Computed values

At the r²SCAN level, monoclinic PdS3SrZr [P2_1/m] shows a 4d-projected electron count per Pd site in the occupied bands of 9.2, an occupied Pd 4d band centre relative to EF of -3.09 eV, a 4d-projected electron count per Zr site in the occupied bands of 2.7, a 3p-projected electron count per S site in the occupied bands of 4.9 and an occupied S 3p band centre relative to EF of -4.17 eV. According to r2SCAN+U, cubic Ba2CoO6Pa [Fm-3m] has a 5f-projected electron count per Pa site in the occupied bands of 1.6, a mean energy of the filled protactinium 5f states measured from the valence band edge of -1.81 eV, a 2p-projected electron count per O site in the occupied bands of 4.9 and a mean energy of the filled oxygen 2p states measured from the valence band edge of -1.98 eV. At the r²SCAN level, orthorhombic CuPd5Sc2 [Pbam] shows a 3d-projected electron count per Sc site in the occupied bands of 1.7, an occupied Sc 3d band centre relative to EF of -2.80 eV, a 4d-projected electron count per Pd site in the occupied bands of 9.3, an occupied Pd 4d band centre relative to EF of -3.07 eV, a 3d-projected electron count per Cu site in the occupied bands of 9.7 and an occupied Cu 3d band centre relative to EF of -2.51 eV. At the r2SCAN+rVV10 level, monoclinic C10H14N2NiO6 [P2_1] shows a 2p-projected electron count per C site in the occupied bands of 2.5, a mean energy of the filled carbon 2p states measured from the valence band edge of -5.92 eV, a 2p-projected electron count per O site in the occupied bands of 4.8 and a mean energy of the filled oxygen 2p states measured from the valence band edge of -4.52 eV.